Mg30ZnMnO32 [P4/mmm]
functional: hybrid DFT (HSE06)
theoretical band gap: 4.20 eV

C9H12O3 [P-1]
functional: hybrid DFT (HSE06)
theoretical band gap: 5.15 eV